First-principles data

Calculations on TiSn3S8 (R-3m, #166) with DFT-LDA yield a bulk modulus B of 47 GPa.